First-principles data

Crystal, Symmetry, System, Functional, Remark, Result
"Be/O co-doped Al0.67Sc0.33N (2.08% Be on metal sites, 2.08% O on anion sites) constrained to the flat-layered hexagonal geometry", -, "fully relaxed Al31Sc16BeN47O supercell, one special quasi-random structure", r²SCAN+rVV10, -, effective coordination number of Al 4.6; mean bond length of Al 1.974 Å; effective coordination number of Sc 4.8; mean bond length of Sc 2.105 Å; effective coordination number of Be 2.0; mean bond length of Be 1.693 Å
hcp Ru(0001) / I4/mmm Pt2Si(112) junction, -, "bottom-up layer order, 15:4 surface-cell ratio, up to 1.9% applied strain, close-packed rows parallel", r2SCAN, an idealized interface, net Bader charge per area of the lower Ru 0.8 e/nm²; net Bader charge per area of the upper Pt2Si -0.8 e/nm²
clean (100) surface of TiN, -, "inhibitor layer of acetic acid (bound by AcOH → C2H3O2* + ½ H2), 1.78 nm² supercell", optB88-vdW//r²SCAN+rVV10, r2SCAN+rVV10 missed its lab check on layers' densities and losses, reaction energy per added molecule (from 0 to 0.6 per nm²) -2.38 eV; reaction energy per added molecule (from 0.6 to 1.1 per nm²) -2.46 eV; reaction energy per added molecule (from 1.1 to 1.7 per nm²) -2.45 eV; reaction energy per added molecule (from 1.7 to 2.2 per nm²) -2.48 eV; reaction energy per added molecule (from 2.2 to 3.4 per nm²) -2.50 eV; reaction energy per added molecule (from 3.4 to 3.9 per nm²) -2.47 eV
"OH-terminated α-cristobalite SiO2(101), 4.9 single SiOH/nm²", -, "reaction Zn-O-H* + HfCl4 → Zn-O-HfCl3* + HCl (next cycle's ligand exchange; following O-H* + ZnMe2 → O-ZnMe* + CH4 and then O-ZnMe* + H2O → O-Zn(OH)* + CH4; the grafted Zn is bonded to one O and one OH of the surface), 1.63 nm² surface cell", RPBE//r²SCAN+rVV10, r2SCAN+rVV10 missed its lab check on barriers, "activation barrier (from the adsorbed state) 1.23 eV; transition-state energy (relative to the separated reactants) 0.26 eV; reverse barrier (from the adsorbed products) 0.14 eV; overall barrier (largest rise from any state to a later one, desorption included) 1.23 eV"
ZrN, Fm-3m, "Cl bound to the N vacancy, Cl coordinated by 6 Zr and 12 N", r2SCAN, "not checked against measurements; the small cell strains the interstitial, raising its energy", "binding energy of interstitial Cl to the vacancy (positive if they attract, without zero-point energy) 5.52 eV; binding energy of interstitial Cl to the vacancy (positive if they attract, with zero-point energy) 5.52 eV"
gaseous GaMe(O2CH)⁺, -, "singlet, cation of: (formato)(methyl)gallium", ωB97X-D3(BJ), -, Hirshfeld charge on the Ga atom 0.89 e; Hirshfeld charge on the methyl ligand 0.11 e; Hirshfeld charge on the formato ligand 0.01 e
diffusion of the Al self-interstitial along the coincidence interface of CoAl(110) with Si-terminated 3C-SiC(111), -, "8:11 lattice match, 12.4° rotation, strains of 3.1% and -3.3% in SiC", r2SCAN, "this method missed its lab check; an idealized interface; metastable, as the host can rebuild around the defect; the host has moments that may be an artifact; not relaxed in its magnetic state; may depend on the cell's width; the interface was relaxed in a higher electronic state", migration barrier (along [001]) 1.94 eV
wurtzite GaN, -, "pair made of an As substitutional on N and a Ga interstitial, defect charge of +3", r2SCAN, -, "Bader charge of Ga (one atom 1.2 Å from the defect's centre) 1.40 e; Bader charge of Ga (mean over 2 atoms 2.1 Å from the defect's centre) 1.40 e; Bader charge of N (mean over 2 atoms 2.4 Å from the defect's centre) -1.63 e; Bader charge of N (mean over 2 atoms 2.7 Å from the defect's centre) -1.59 e; Bader charge of Ga (one atom 2.7 Å from the defect's centre) 1.57 e; Bader charge of Ga (one atom 3.0 Å from the defect's centre, the lower in value of 2 sorts there) 1.46 e"
"InGaZnO4 (amorphous, low density, 5.53 g/cm³)", -, "O atom (bonded to 4 In; 3.16 Å from the defect) at interstitial H (charge -1; as H on metal; nearest metals In at 1.8 Å, In at 2.3 Å, Ga at 3.2 Å, Zn at 3.5 Å and Ga at 3.5 Å)", r2SCAN, "not checked against measurements; a learned potential made the glass; usually not the lowest form at this charge; without the cell's charged background, about 0.2 eV higher per unit of positive charge; with the core hole its sign may differ", initial-state O 1s binding-energy shift (relative to its element's mean in the defect-free film) -0.17 eV; initial-state O 1s binding-energy shift (relative to the same atom without the defect) -0.22 eV
amorphous In-Ga-Zn-O (In:Ga:Zn = 3:1:1), -, "O atom (bonded to 1 In, 1 Ga and 1 Zn; 2.21 Å from the defect) at interstitial H (charge +1; as a hydroxyl; nearest metals Ga at 2.4 Å, Zn at 2.7 Å, Zn at 2.8 Å, Zn at 2.9 Å and Ga at 3.0 Å)", r2SCAN, such values missed their lab check; a learned potential made the glass, quadrupole coupling C_Q of ¹⁷O 4.23 MHz; field-gradient asymmetry η 0.63
amorphous HfO2 with 6.7 OH/nm², -, "reaction Hf(NMe2)4 → HfC8H24N4(H)* (in which the surface's O-H bond parts, with what it took from the surface in brackets; Hf(NMe2)4 = tetrakis(dimethylamido)hafnium) at a full inhibitor layer of butylamine (bound by BuNH2 + OH* → C4H10N* + H2O; 4.2 per nm²), 1.19 nm² supercell", r²SCAN+rVV10, an unconfirmed saddle; one patch of a glass that a learned potential made, Bader charge of the reacting O atom at the transition state -1.34 e; Bader charge of the reacting H atom at the transition state 0.55 e; Bader charge of the reacting N atom at the transition state -1.24 e
amorphous gallium zinc oxide with an atomic Ga:Zn ratio of 5:1, -, "O atom (bonded to 3 Ga; 3.50 Å from the defect) at interstitial H (charge +1; as a hydroxyl; nearest metals Zn at 2.4 Å, Ga at 2.6 Å, Ga at 2.6 Å, Zn at 2.8 Å and Zn at 2.8 Å)", LAK on r²SCAN geometries, such values missed their lab check; a learned potential made the glass, quadrupole coupling C_Q of ¹⁷O 4.46 MHz
gas-phase dissociative ionization e⁻ + TeCl(NEtMe) → Te(NEtMe) + Cl⁺ + 2 e⁻, -, -, CCSD(T)//ωB97X-D3(BJ), not checked against measurements, thermochemical threshold energy at 0 K 15.63 eV
B1 MgO, -, "C substitutional on O, charge +2, spin 1, about C2v symmetry, nucleus: Mg with 6 O at 2.02 to 2.38 Å, 3.18 Å from the atom with the most spin, mean of 2 alike", DD-PBE0 on HSE06 geometries, this charge is never the stable one, quadrupole coupling eQVzz/h of ²⁵Mg 7.03 MHz; net spin on the atom (in its Voronoi cell) 0.006 electrons
reaction CCCC* → 2 C2* on Si-terminated C54-TiSi2(111), -, -, r²SCAN+rVV10//rev-vdW-DF2, not checked against measurements; the surface itself rearranges, reaction energy (each species adsorbed separately) 0.21 eV
oxidation of the In–As bond in the InAs cluster model InCl2(H2O)-AsH2 by H2O2 in aqueous solution, -, "stepwise oxidation mechanism, 3 additional explicit waters, etchant concentration 1 mol/L", PBE0-D3(BJ)/SMD//B3LYP-D4, this method missed its lab check; includes the metal's uptake of water; the metal may hold too few waters, "Gibbs energy of the reactant complex relative to the separated reactants (25 °C) 7.5 kJ/mol; Gibbs energy of the first transition state relative to the separated reactants (As-O forms, O-O breaks and 3 H transfers, 25 °C) 87.3 kJ/mol; Gibbs energy of the intermediate relative to the separated reactants (with the bond whole and no new group other than water on the metal after the oxidant has split, 25 °C) -247.4 kJ/mol; Gibbs energy of the product complex relative to the separated reactants (25 °C) -255.9 kJ/mol"
(01-12) facet of InF3, -, "top In atom (originally bonded to 6 F) carrying 2 H (the surface has 2 F fewer), 1.17 nm² surface cell", r²SCAN+rVV10, a state may be metastable, Bader charge of the In atom 1.82 e; total Bader charge of the ligands -0.62 e; outward displacement of the In atom 0.32 Å; length of the In atom's shortest bond to the surface 2.09 Å; number of the In atom's remaining bonds to the surface 4
isolated neutral Al–Ti diatomic system, -, "energies in the center-of-mass system, classical scattering by the repulsive branch of the lowest state identified", scalar-relativistic MP2, "not checked against measurements; less sure, as one determinant describes the pair poorly", momentum-transfer cross section (at 100 eV) 3.16 Å²; momentum-transfer cross section (at 300 eV) 1.75 Å²; momentum-transfer cross section (at 1000 eV) 0.765 Å²; momentum-transfer cross section (at 3000 eV) 0.340 Å²
gas-phase dissociation nPrNH2⁺ → nPr⁺ (rearranged) + NH2, -, parent molecule: propylamine, ωB97M-V//ωB97X-D3(BJ), not checked against measurements, dissociation energy at 0 K 2.06 eV
the gas-phase dissociative electron attachment e⁻ + IrMe(CO)3 → Ir(CO)3⁻ + CH3, -, -, B2GP-PLYP-D3(BJ)//ωB97X-D3(BJ), not checked against measurements, thermochemical threshold energy at 0 K 0.05 eV
reaction H2* → 2 H* on Al/Sc-terminated Al3Sc(111) precovered with 10.3 H per nm², -, surface cell area 1.16 nm², rev-vdW-DF2, -, H-H distance in the transition state (breaking bond) 1.09 Å; magnitude of the transition state's imaginary frequency (rigid slab) 1130 cm-1; net Bader charge on the adsorbate in the transition state -0.74 e; zero-point correction to the forward barrier -0.12 eV
dissociative attachment process e + SnHBr2 → H + SnBr2⁻ in the gas phase, -, -, ωB97M-V//ωB97X-D3(BJ), not checked against measurements, thermochemical threshold energy at 0 K -0.62 eV
Si-N bond-breaking reaction of the SiON model cluster Si(OSiH3)3-NHSiH3 by acid hydrolysis with H3O⁺ as the aqueous etchant, -, "1 M etchant, 3 more waters treated explicitly, associative channel, distinct from the lowest-lying path found", LC-ωPBE-D3(BJ)/SMD//B3LYP-D4, this method missed its lab check; ωB97M-V's Si-N barriers are far below those from measured etch rates, Gibbs energy barrier at 25 °C (largest rise from the reactants or any minimum reached first) 54.5 kJ/mol
zinc-blende GaAs, F-43m, Cr in an interstitial position, DD-RSH-CAM, a lower state may be missing; a charge may not be stable; a further charge may be stable; this method missed its lab check, highest stable charge 2 e